First-principles data

trigonal C4Nb2SiTi (P3m1)
functional: OFR2
near-Fermi-level density of states (DOS, window half-width ≈ 0.2 eV): 0.475 states/eV per atom

ZnPd2Cu (Fm-3m)
functional: MN15-L
near-Fermi-level density of states (DOS, window half-width ≈ 0.2 eV): 0.160 states/eV per atom
mean carrier speed at the Fermi energy: 10.32 10⁵ m/s